As measured, bulk ZnSe0.5Te0.5 (alloy, F-43m) has a band gap of 2.3 eV. Calculations on a (11-20)-oriented surface of trigonal ordered ZnSe0.5Te0.5 (P3m1) (10.3 Å thick film) with DFT-PBE yield a computed VBM–CBM gap of 1.71 eV.
With DFT-PBEsol, we obtain for the (110) surface of Fe2RhCo (Fm-3m) (4.1 Å film) a computed VBM–CBM gap of 0.00 eV.
Calculations on orthorhombic BaO6SnSrTi (Pmmm) with r2SCAN+rVV10 yield a computed VBM–CBM gap of 3.16 eV.
Experimentally, Ba0.5Sr0.5TiO3 (alloy, Pm-3m) has an optical gap of 3.96 eV (film). Calculations on cubic BaO6SrTi2 (Fm-3m) with AM05 yield a computed VBM–CBM gap of 1.76 eV.
With hybrid DFT (HSE06), we obtain for orthorhombic HfO8Ti2Zr (C222) a computed VBM–CBM gap of 3.69 eV.
Calculations on tetragonal AgLi (I4_1/amd) with DFT-PBE yield a computed VBM–CBM gap of 0.00 eV.
When bulk MgSe (zinc blende, F-43m) is measured, the band gap is 4.05 eV (300 K). With DFT-PBEsol, we obtain for the (10-10) surface of wurtzite MgSe (P63mc) (11.0 Å film) a computed VBM–CBM gap of 2.59 eV.
With DFT-PBE, we obtain for a (010)-oriented surface of monoclinic B4N3P (Cm) (5.5 Å thick film) (remark: doubtful: the cells may differ in a second way, such as a distortion that only some of them made, so their differences needn't come from the stated change) a computed VBM–CBM gap of 2.73 eV.
Calculations on a (010)-oriented surface of orthorhombic BC5Li (Amm2) (7.6 Å thick film) with RPBE yield a computed VBM–CBM gap of 0.66 eV.
With DFT-PBEsol, we obtain for orthorhombic AgCoGeSi (Pmc2_1) a computed VBM–CBM gap of 0.00 eV.
Calculations on tetragonal O4SnZr (I4_1/a) with HSE06@PBE yield a computed VBM–CBM gap of 4.70 eV.
Measurements on bulk TlI (Cmcm) find a band gap of 2.8 eV. With rev-vdW-DF2, we obtain for a sheet of TlI (Cmcm) (1 layer) a computed VBM–CBM gap of 2.72 eV.